Calculated properties

SevenNet-l3i5 (machine-learned potential) gives Al3 O10 Si2 Y1 (Pnn2) a ΔE$_f$ of -2.93 eV per atom.

DFT-r2SCAN predicts that ordered Cd$_{0.5}$Zn$_{0.5}$SnO$_2$ (Pm) has a ΔE$_f$ of -1.32 eV per atom.

DFT-PBEsol gives In1 La2 Mg1 N1 (P4/mmm) a ΔE$_f$ of -0.78 eV per atom.

MACE-MPA-0 (machine-learned potential) predicts that Pt2Te (P63/mmc) has a ΔE$_f$ of -0.17 eV per atom.

DFT-HSE06 predicts that Sc2Pd3Pt (R-3m) has a ΔE$_f$ of -0.88 eV per atom.

DFT-r2SCAN predicts that S2 Sb1 Sc1 (P1) has a ΔE$_f$ of -1.42 eV per atom.

DFT-r2SCAN gives Cu4 Hf1 Pt1 (F$\bar{4}$3m) a ΔE$_f$ of -0.43 eV per atom.

SevenNet-l3i5 (machine-learned potential) predicts that Bi3 Cd2 Sb1 Si2 (C2) has a ΔE$_f$ of 0.20 eV per atom.

PET-OMat-S (machine-learned potential) gives Nb1 Pb1 Rh1 (F$\bar{4}$3m) a ΔE$_f$ of -0.12 eV per atom.

DFT-r2SCAN predicts that Ag1 Al2 Li1 Se4 (I$\bar{4}$2m) has a ΔE$_f$ of -0.98 eV per atom.

DFT-PBEsol predicts that Ca2 Ga1 Ge1 (Amm2) has a ΔE$_f$ of -0.63 eV per atom.

SCAN gives ordered Sn$_{0.125}$Ge$_{0.625}$Si$_{0.25}$ (P3m1) (remark: doubtful: it includes the strain energy of another functional's geometry) a ΔE$_f$ of 0.07 eV per atom.

DFT-r2SCAN gives IrBiS (P213) a ΔE$_f$ of -0.35 eV per atom.

r²SCAN+rVV10 predicts that As1 Bi3 Se3 Te3 (R3m) has a ΔE$_f$ of -0.27 eV per atom.

PET-OMat-S (machine-learned potential) gives La1 S3 Zn2 (P$\bar{3}$m1) (remark: doubtful: it relaxed to a cell whose proportions differ from the given one's by over 8%) a ΔE$_f$ of -0.95 eV per atom.

DFT-PBEsol gives La1 Mn2 P4 Rh2 Y1 (C222) a ΔE$_f$ of -1.09 eV per atom.